formula, case, theory, remark, ε(0/-1) above the valence band of orthorhombic-phase HfO₂ [eV], ε(-1/-2) above the valence band of orthorhombic-phase HfO₂ [eV]
an O vacancy near the interface of orthorhombic HfO2(100) on amorphous SiO2, "1.8 Å into the orthorhombic HfO2 from interface 2, at a site bonded to 3 Hf", TASK, one site in one model; a metastable level in HSE06; not converged with the cell's size; the same calculation in HSE06 missed its lab check, 4.83, 4.47